First-principles data

hafnium nitride (Fm-3m), self-supporting film (orientation (100), thickness 0.68 nm), 3 atomic layers, 300 K, current along [001]; r2SCAN (remark: not checked against measurements); ballistic conductance per width (Fermi level shifted by -0.2 eV): 6.10 G₀/nm; ballistic conductance per width (Fermi level shifted by -0.1 eV): 6.47 G₀/nm; ballistic conductance per width (Fermi level shifted by +0.1 eV): 8.32 G₀/nm; ballistic conductance per width (Fermi level shifted by +0.2 eV): 8.48 G₀/nm
a-InGaO (In:Ga = 3:1), O atom (bonded to 2 In and 1 Ga; 1.89 Å from the defect) at interstitial H (charge +1; as a hydroxyl; nearest metals Ga at 2.5 Å, In at 2.5 Å, Ga at 2.7 Å, In at 2.7 Å and Ga at 3.0 Å); HSE06 on r2SCAN geometries (remark: such values missed their lab check; a learned potential made the glass; includes a lasting rearrangement of the glass); quadrupole coupling C_Q of ¹⁷O: 4.61 MHz